DFT results

formula & symmetry & method & result \\
\hline
InIrSe3 & R-3 & DFT-r2SCAN & NN Ir–Se separation 2.50 Å; NN In–Se separation 2.67 Å \\
Cd4SeF6 & R-3m & DFT-r2SCAN & NN Cd–F separation 2.27 Å; NN Cd–Se separation 2.78 Å \\
Sc4Co2NiGa & R-3m & DFT-r2SCAN & NN Sc–Ni separation 2.71 Å; NN Sc–Co separation 2.74 Å; NN Sc–Ga separation 2.81 Å \\
La3Rh2Cu4 & C2/m & DFT-r2SCAN & first-neighbor distance r(Cu–Cu) 2.41 Å; NN Rh–Cu separation 2.51 Å; NN La–Rh separation 3.06 Å \\
AcMo3(BO3)4 & R32 & r2SCAN+U & NN B–O separation 1.36 Å; NN Mo–O separation 2.09 Å; NN Ac–O separation 2.53 Å \\
Mg4GaSi3 & Pmm2 & DFT-r2SCAN & first-neighbor distance r(Si–Si) 2.42 Å; NN Ga–Si separation 2.44 Å; NN Mg–Si separation 2.68 Å; NN Mg–Ga separation 2.70 Å \\
CaBiS2F & P4/nmm & r2SCAN+rVV10 & NN Ca–F separation 2.36 Å; NN Bi–S separation 2.50 Å \\
Sc3Ni6Al2 & Im-3m & DFT-r2SCAN & NN Ni–Al separation 2.40 Å; NN Sc–Ni separation 2.64 Å \\
K4MgF6 & R-3c & DFT-r2SCAN & NN Mg–F separation 2.01 Å; NN K–F separation 2.56 Å \\
Ba2Sr5B4S13 & C2/c & DFT-r2SCAN & NN B–S separation 1.81 Å; NN Sr–S separation 2.97 Å; NN Ba–S separation 3.05 Å \\
LaFe6Ga6 & Immm & DFT-r2SCAN & first-neighbor distance r(Fe–Fe) 2.52 Å; NN Fe–Ga separation 2.56 Å; NN La–Ga separation 2.96 Å \\
MgAg2Zn3 & Fmmm & DFT-r2SCAN & first-neighbor distance r(Zn–Zn) 2.49 Å; NN Mg–Zn separation 2.64 Å; first-neighbor distance r(Ag–Ag) 2.75 Å \\
Ta3FeRu2 & P4/mmm & DFT-r2SCAN & NN Ta–Fe separation 2.66 Å; NN Ta–Ru separation 2.70 Å \\
Sr2P3 & Pnna & DFT-r2SCAN & first-neighbor distance r(P–P) 2.20 Å; NN Sr–P separation 2.99 Å \\
LiLa2Pt4Ge3 & P-4m2 & DFT-r2SCAN & NN Pt–Ge separation 2.46 Å; NN Li–Pt separation 2.53 Å; NN La–Pt separation 3.29 Å \\
K6ZnS4 & P6_3mc & r2SCAN+rVV10 & NN Zn–S separation 2.41 Å; NN K–S separation 3.10 Å \\
Li2Yb5O4(BO3)3 & P21/m & DFT-r2SCAN & NN B–O separation 1.36 Å; NN Li–O separation 1.89 Å; NN Yb–O separation 2.15 Å \\
Ca3AlP3 & Pnma & DFT-r2SCAN & NN Al–P separation 2.40 Å; NN Ca–P separation 2.83 Å \\
C21H16OS & P-1 & r2SCAN+rVV10 & NN C–H separation 1.08 Å; NN C–O separation 1.36 Å; first-neighbor distance r(C–C) 1.38 Å; NN C–S separation 1.75 Å \\
Pd2Au & C2/c & DFT-r2SCAN & first-neighbor distance r(Pd–Pd) 2.77 Å; NN Pd–Au separation 2.79 Å \\
NaBeTiTe3 & P2_1/m & r2SCAN+rVV10 & NN Be–Te separation 2.43 Å; NN Ti–Te separation 2.74 Å; NN Na–Te separation 3.23 Å \\
TlCuF3 & I4/mcm & r2SCAN+U & NN Cu–F separation 1.89 Å; NN Tl–F separation 2.91 Å \\
Sr3Zn11 & Immm & DFT-r2SCAN & first-neighbor distance r(Zn–Zn) 2.61 Å; NN Sr–Zn separation 3.15 Å \\
Ag2GeAsSe4 & P1 & DFT-r2SCAN & NN As–Se separation 2.45 Å; NN Ge–Se separation 2.49 Å; NN Ag–Se separation 2.62 Å \\